MnTlIO6 in P312, No. 149 by r2SCAN → average atomic basin volume of thallium from Bader analysis 31.7 Å³, average atomic basin volume of manganese from Bader analysis 6.8 Å³, average atomic basin volume of iodine from Bader analysis 8.8 Å³, average atomic basin volume of oxygen from Bader analysis 14.7 Å³
SnCu5La12 in Immm, No. 71 by r2SCAN → average atomic basin volume of lanthanum from Bader analysis 30.3 Å³, average atomic basin volume of copper from Bader analysis 25.7 Å³, average atomic basin volume of tin from Bader analysis 46.1 Å³
Nb15Hf in Pm-3m, No. 221 by r2SCAN → average atomic basin volume of hafnium from Bader analysis 16.6 Å³, average atomic basin volume of niobium from Bader analysis 18.4 Å³
Ir2GeSi in Pmn21 by r2SCAN → average atomic basin volume of iridium from Bader analysis 18.9 Å³, average atomic basin volume of germanium from Bader analysis 12.3 Å³, average atomic basin volume of silicon from Bader analysis 9.5 Å³
AuTeSe in P3m1 by r²SCAN+rVV10 → average atomic basin volume of gold from Bader analysis 21.1 Å³, average atomic basin volume of tellurium from Bader analysis 25.6 Å³, average atomic basin volume of selenium from Bader analysis 22.7 Å³
ZnCu2Ti in Fm-3m, No. 225 by r2SCAN → average atomic basin volume of titanium from Bader analysis 10.1 Å³, average atomic basin volume of copper from Bader analysis 14.4 Å³, average atomic basin volume of zinc from Bader analysis 13.3 Å³
cobalt carbonate in Pnma, No. 62 by r²SCAN+U → average atomic basin volume of cobalt from Bader analysis 9.3 Å³, average atomic basin volume of carbon from Bader analysis 2.8 Å³, average atomic basin volume of oxygen from Bader analysis 12.1 Å³
CaZn2GaAl in I-4m2 by r2SCAN → average atomic basin volume of calcium from Bader analysis 14.3 Å³, average atomic basin volume of zinc from Bader analysis 21.9 Å³, average atomic basin volume of gallium from Bader analysis 21.2 Å³, average atomic basin volume of aluminum from Bader analysis 14.5 Å³
Al2Pd2Co in Cmmm, No. 65 by r2SCAN → average atomic basin volume of cobalt from Bader analysis 18.0 Å³, average atomic basin volume of palladium from Bader analysis 19.8 Å³, average atomic basin volume of aluminum from Bader analysis 5.2 Å³
Cs4Bi2MnCl12 in R-3m by r²SCAN+U+rVV10 → average atomic basin volume of cesium from Bader analysis 38.0 Å³, average atomic basin volume of bismuth from Bader analysis 20.0 Å³, average atomic basin volume of manganese from Bader analysis 10.9 Å³, average atomic basin volume of chlorine from Bader analysis 32.3 Å³
C13H11N3O2Os in P-1, No. 2 by r²SCAN+rVV10 → average atomic basin volume of osmium from Bader analysis 13.7 Å³, average atomic basin volume of carbon from Bader analysis 10.0 Å³, average atomic basin volume of oxygen from Bader analysis 19.8 Å³, average atomic basin volume of nitrogen from Bader analysis 11.6 Å³, average atomic basin volume of hydrogen from Bader analysis 6.6 Å³
Zr2CO in R-3m, No. 166 by r2SCAN → average atomic basin volume of zirconium from Bader analysis 12.2 Å³, average atomic basin volume of carbon from Bader analysis 13.8 Å³, average atomic basin volume of oxygen from Bader analysis 12.5 Å³
Ni2Zr2Sc3 in C2/m, No. 12 by r2SCAN → average atomic basin volume of scandium from Bader analysis 13.2 Å³, average atomic basin volume of zirconium from Bader analysis 24.0 Å³, average atomic basin volume of nickel from Bader analysis 25.1 Å³
Zn2Ir2Ba in I4/mmm, No. 139 by r2SCAN → average atomic basin volume of barium from Bader analysis 23.1 Å³, average atomic basin volume of iridium from Bader analysis 24.5 Å³, average atomic basin volume of zinc from Bader analysis 14.2 Å³
GaCuPtHf in F-43m, No. 216 by r2SCAN → average atomic basin volume of hafnium from Bader analysis 12.7 Å³, average atomic basin volume of platinum from Bader analysis 22.2 Å³, average atomic basin volume of copper from Bader analysis 13.6 Å³, average atomic basin volume of gallium from Bader analysis 13.8 Å³
Y5TeSe5 in C2/m, No. 12 by r²SCAN+rVV10 → average atomic basin volume of yttrium from Bader analysis 15.9 Å³, average atomic basin volume of tellurium from Bader analysis 37.2 Å³, average atomic basin volume of selenium from Bader analysis 35.1 Å³
Pr3SbO7 in Cmcm, No. 63 by r2SCAN → average atomic basin volume of praseodymium from Bader analysis 17.2 Å³, average atomic basin volume of antimony from Bader analysis 9.0 Å³, average atomic basin volume of oxygen from Bader analysis 14.5 Å³
WVNb14 in P4/mmm, No. 123 by r2SCAN → average atomic basin volume of niobium from Bader analysis 17.6 Å³, average atomic basin volume of vanadium from Bader analysis 14.3 Å³, average atomic basin volume of tungsten from Bader analysis 21.2 Å³
PtAgIO6 in P-31c, No. 163 by r2SCAN → average atomic basin volume of silver from Bader analysis 18.0 Å³, average atomic basin volume of platinum from Bader analysis 12.9 Å³, average atomic basin volume of iodine from Bader analysis 9.4 Å³, average atomic basin volume of oxygen from Bader analysis 13.3 Å³
CoLa4Sb2 in I4/mmm, No. 139 by r²SCAN+rVV10 → average atomic basin volume of lanthanum from Bader analysis 25.2 Å³, average atomic basin volume of cobalt from Bader analysis 19.2 Å³, average atomic basin volume of antimony from Bader analysis 47.4 Å³
BiSc3B4O12 in R32, No. 155 by r2SCAN → average atomic basin volume of bismuth from Bader analysis 17.8 Å³, average atomic basin volume of scandium from Bader analysis 8.4 Å³, average atomic basin volume of boron from Bader analysis 1.5 Å³, average atomic basin volume of oxygen from Bader analysis 14.2 Å³
PdTl2Br2Cl2 in Cmmm, No. 65 by r²SCAN+rVV10 → average atomic basin volume of thallium from Bader analysis 30.2 Å³, average atomic basin volume of palladium from Bader analysis 21.9 Å³, average atomic basin volume of bromine from Bader analysis 34.4 Å³, average atomic basin volume of chlorine from Bader analysis 28.0 Å³
magnesium selenide in P63/m, No. 176 by r²SCAN+rVV10 → average atomic basin volume of magnesium from Bader analysis 6.9 Å³, average atomic basin volume of selenium from Bader analysis 48.8 Å³
Pt3Pd8Mg2 in P-1, No. 2 by r2SCAN → average atomic basin volume of magnesium from Bader analysis 5.2 Å³, average atomic basin volume of palladium from Bader analysis 16.5 Å³, average atomic basin volume of platinum from Bader analysis 18.1 Å³
MnNpO6H2 in P-1, No. 2 by r²SCAN+U → average atomic basin volume of manganese from Bader analysis 8.1 Å³, average atomic basin volume of neptunium from Bader analysis 13.6 Å³, average atomic basin volume of oxygen from Bader analysis 13.7 Å³, average atomic basin volume of hydrogen from Bader analysis 2.2 Å³
CrFe4LiO8 in C2/m, No. 12 by r²SCAN+U → average atomic basin volume of lithium from Bader analysis 2.8 Å³, average atomic basin volume of iron from Bader analysis 8.4 Å³, average atomic basin volume of chromium from Bader analysis 7.5 Å³, average atomic basin volume of oxygen from Bader analysis 12.4 Å³
Sn3ZnSr2 in Pmm2, No. 25 by r2SCAN → average atomic basin volume of strontium from Bader analysis 21.9 Å³, average atomic basin volume of zinc from Bader analysis 25.2 Å³, average atomic basin volume of tin from Bader analysis 37.9 Å³
Pt5Pd6Mn in Cmmm, No. 65 by r2SCAN → average atomic basin volume of manganese from Bader analysis 10.1 Å³, average atomic basin volume of palladium from Bader analysis 14.4 Å³, average atomic basin volume of platinum from Bader analysis 16.7 Å³
Sn4In3 in I4/mmm, No. 139 by r2SCAN → average atomic basin volume of indium from Bader analysis 26.2 Å³, average atomic basin volume of tin from Bader analysis 27.7 Å³
Al2Ca3Sb4 in Pnnm, No. 58 by r²SCAN+rVV10 → average atomic basin volume of calcium from Bader analysis 15.1 Å³, average atomic basin volume of aluminum from Bader analysis 10.8 Å³, average atomic basin volume of antimony from Bader analysis 48.3 Å³
Ti3CuIn in C2/m by r2SCAN → average atomic basin volume of titanium from Bader analysis 14.2 Å³, average atomic basin volume of copper from Bader analysis 18.2 Å³, average atomic basin volume of indium from Bader analysis 23.9 Å³
GaNb2 in P42/mnm, No. 136 by r2SCAN → average atomic basin volume of niobium from Bader analysis 16.7 Å³, average atomic basin volume of gallium from Bader analysis 17.0 Å³